DFT-HSE06 predicts that ZnAl<sub>4</sub>As<sub>4</sub>Se (R3m, #160) has an E<sub>form</sub> of -0.7 eV/atom.

DFT-r2SCAN gives TiRhSi (Pnma, #62) a compression modulus of 202 GPa.